Calculated properties

## V_O–N complex near the a-Al2O3/a-InGa3Zn2O8 interface, within non-crystalline Al2O3, 0.4 Å from interface no. 2
HISS results
remark: one site in one model; the defect moves or rebonds away from this site; includes a wider rearrangement of the stack; an unsure charge correction; the same calculation in HSE06 missed its lab check
+5/+4 CTL referenced to the VBM of amorphous InGa3Zn2O8: 2.01 eV